Computed values

Ca0.369Sr0.631O in Fm-3m, random alloy by r²SCAN → atomic volume 15.9 Å³/atom